[RPBE] C diffusing along the (112̄1)[11̄00] STGB of hcp Ru (remark: the same calculation in r2SCAN missed its lab check): Arrhenius activation energy for diffusion along [11̄00], including any point-defect formation term = 1.04 eV, Arrhenius activation energy for diffusion along [112̄6̄], including any point-defect formation term = 1.04 eV, activation energy in the easiest direction minus the bulk value = -0.35 eV, Qgb,min − Q_bulk + E_seg = -0.65 eV
[r²SCAN] sulfur diffusion along the Σ11 (332)[11̄0] symmetric tilt grain boundary in face-centered cubic copper (remark: this method missed its lab check): Arrhenius activation energy for diffusion along [11̄0], including any point-defect formation term = 0.63 eV, Arrhenius activation energy for diffusion along [113̄], including any point-defect formation term = 1.30 eV, activation energy in the easiest direction minus the bulk value = -0.84 eV, Qgb,min − Q_bulk + E_seg = -1.52 eV
[PBEsol] Cu diffusion along the Σ3 (111)[1-10] symmetric tilt grain boundary in fcc Ir (remark: the same calculation in r2SCAN missed its lab check): Arrhenius activation energy for diffusion along [11̄0], including any point-defect formation term = 3.80 eV, Arrhenius activation energy for diffusion along [112̄], including any point-defect formation term = 3.80 eV, activation energy in the easiest direction minus the bulk value = -0.57 eV, Qgb,min − Q_bulk + E_seg = -0.79 eV